Calculated properties

According to r2SCAN meta-GGA, Pb3CdSn2Se6 (space group Amm2) has an E$_f$ of -0.57 eV per atom.
According to r2SCAN meta-GGA, tetragonal YCuIn$_5$ (space group #123) has a N(E) within ~0.2 eV of E$_F$ of 0.377 states/eV per atom.
At the r2SCAN+D3(BJ) level, triclinic LiS$_8$ (space group #2) (external pressure of 1.5 GPa) (remark: without LO-TO splitting) shows a highest-frequency Γ mode without LO–TO splitting of 721 cm^-1.
At the DFT-LDA level, trigonal SrNiSeO$_6$ (space group #149) (external pressure of 2 GPa) (remark: without LO-TO splitting) shows a highest-frequency Γ mode without LO–TO splitting of 727 cm^-1.
According to evGW0@r2SCAN, InGaAl2N4 (space group I-42m) (+1.2% biaxial strain in the (001) plane) has a calculated E$_g$^dir of 3.333 eV.
According to PBEsol+DMFT, Ti2SiPTe2 (space group No. 115) has a max. long-lived d moment (PM state) of 0.102 μ_B, a max. d-shell μ$_{inst}$ of 1.610 μ_B and a quasiparticle mass enhancement 1/Z of 1.128.
At the vdW-DF3-opt1 level, tetragonal Ta$_4$WRe (space group #123) shows an average volume per atom of 16.8 Å³ per atom.
According to DFT (PBEsol), cubic Mg$_3$ZnSe$_4$ (space group #215) has an elastic constant C$_{44}$ of 24.59 GPa, a Poisson's ratio (Voigt–Reuss–Hill average) of 0.349, a speed of sound (longitudinal, polycrystalline) of 4.452 km s⁻¹, an aggregate shear-wave velocity V$_S$ of 2.145 km s⁻¹ and a Θ$_D$ (elastic) of 244.9 K.
According to DFT (PBEsol), monoclinic SiGeO$_4$ (space group #15) has an average volume per atom of 12.5 Å³ per atom.
According to DFT (PBEsol), hexagonal zinc telluride (space group #194) has a N(E) within ~0.4 eV of E$_F$ of 0.329 states/eV per atom.
At the MACE-MPA-0 (machine-learned potential) level, tetragonal lithium scandate (space group #122) shows an average volume per atom of 12.8 Å³ per atom.
At the AM05 level, tetragonal BaIn$_2$AgZn (space group #107) shows a N(E) within ~0.2 eV of E$_F$ of 0.532 states/eV per atom.
According to PET-MAD-S 1.6+D3(BJ) (machine-learned potential), triclinic Ga$_6$AsP$_3$Sb$_2$ (space group #1) has an E$_f$ of -0.36 eV per atom.
At the PET-OMat-S (machine-learned potential) level, trigonal MgTlBiCl$_6$ (space group #149) (under biaxial strain of -1.2% in the (11-20) plane) shows an average volume per atom of 32.0 Å³ per atom.
At the PET-OMat-S (machine-learned potential) level, cubic HfRhBi (space group #216) shows an E$_f$ of -0.61 eV per atom.
At the SOGGA level, rhombohedral In$_4$GaAs$_3$Sb$_2$ (space group #160) (+1.5% (11-20) biaxial strain, out-of-plane dimension fixed) (remark: without LO-TO splitting) shows a highest-frequency Γ mode without LO–TO splitting of 211 cm^-1.
At the r2SCAN+SOC level, rhombohedral CuSn$_2$Sb (space group #160) (in the AuSn$_2$Sb lattice) shows a calculated energy gap of 0.00 eV.
At the DFT (PBEsol) level, MoNiCuAl (space group F-43m) shows a lowest q = 0 optical phonon frequency ν$_{opt}$ (minus sign if imaginary) of 137.4 cm^-1.
According to PET-OMAD-S (machine-learned potential), Al3Ga2PAs4 (space group Imm2) (at 1 GPa) (remark: without LO-TO splitting) has a highest-frequency Γ mode without LO–TO splitting of 419 cm^-1.
At the TPSS level, hexagonal WSn (space group #191) shows a N(E) within ~0.2 eV of E$_F$ of 0.545 states/eV per atom.
According to rVV10, tetragonal magnesium acetylide (space group #136) has an average volume per atom of 12.9 Å³ per atom.
According to PET-OMat-S+D3(BJ) (machine-learned potential), rhombohedral CsIrTe$_2$ (space group #166) (+0.75% uniaxial strain parallel to [0001]) has an average volume per atom of 30.4 Å³ per atom.
At the LAK level, orthorhombic Y$_2$PdZnAl$_4$ (space group #38) (remark: doubtful: it includes the strain energy of another functional's geometry) shows an E$_f$ of -0.60 eV per atom.
According to HSE06 hybrid DFT, rhombohedral ScSbMn$_2$O$_6$ (space group #146) (remark: not the ground state) has an average volume per atom of 11.6 Å³ per atom.